{"compound": "Cu5Au", "space_group": "#189", "system": "(10-10) surface plane, 7.8 Å film", "method": "DFT (PBEsol)", "remark": "doubtful", "density of electronic states g(E) within roughly 0.2 eV on either side of the Fermi level [states/eV per atom]": 0.420}
{"compound": "MoHf5N6", "space_group": "#189", "system": "(10-10) surface plane, 9.2 Å film", "method": "hybrid DFT (HSE06)", "density of electronic states g(E) within roughly 0.2 eV on either side of the Fermi level [states/eV per atom]": 0.288}
{"compound": "YLa2Sb2", "space_group": "#127", "system": "(100) surface plane, 12.5 Å film", "method": "hybrid DFT (HSE06)", "density of electronic states g(E) within roughly 0.2 eV on either side of the Fermi level [states/eV per atom]": 0.906}
{"compound": "Sn2Co", "space_group": "#140", "system": "(100) surface plane, 9.4 Å film", "method": "DFT (PBEsol)", "density of electronic states g(E) within roughly 0.2 eV on either side of the Fermi level [states/eV per atom]": 0.728}
{"compound": "Zn3Pt", "space_group": "#59", "system": "(100) surface plane, 8.7 Å film", "method": "DFT (r2SCAN)", "density of electronic states g(E) within roughly 0.2 eV on either side of the Fermi level [states/eV per atom]": 0.316}
{"compound": "Al3PdCe", "space_group": "#107", "system": "(100) surface plane, 10.6 Å film", "method": "r²SCAN+D3(BJ)", "density of electronic states g(E) within roughly 0.2 eV on either side of the Fermi level [states/eV per atom]": 1.454}
{"compound": "ZnPd3Mg2", "space_group": "#123", "system": "(110) surface plane, 8.4 Å film", "method": "DFT (r2SCAN)", "remark": "doubtful", "density of electronic states g(E) within roughly 0.2 eV on either side of the Fermi level [states/eV per atom]": 0.347}
{"compound": "HfPd5In4", "space_group": "P4/mmm", "system": "(110) surface, 7.0 Å film", "method": "BEEF-vdW", "remark": "doubtful", "density of electronic states g(E) within roughly 0.2 eV on either side of the Fermi level [states/eV per atom]": 0.568}
{"compound": "Y3Sb2Te", "space_group": "#164", "system": "(10-10) surface plane, 11.2 Å film", "method": "DFT (r2SCAN)", "density of electronic states g(E) within roughly 0.2 eV on either side of the Fermi level [states/eV per atom]": 0.612}
{"compound": "Ta2MoN3", "space_group": "P-62m", "method": "r²SCAN+SOC", "density of electronic states g(E) within roughly 0.2 eV on either side of the Fermi level [states/eV per atom]": 0.612}
{"compound": "IrPt", "system": "(001) film, about 8 Å thick", "method": "DFT (LDA)", "density of electronic states g(E) within roughly 0.2 eV on either side of the Fermi level [states/eV per atom]": 1.282}
{"compound": "Mo4WSi3", "space_group": "#140", "system": "(101) surface plane, 6.6 Å film", "method": "hybrid DFT (HSE06)", "density of electronic states g(E) within roughly 0.2 eV on either side of the Fermi level [states/eV per atom]": 0.543}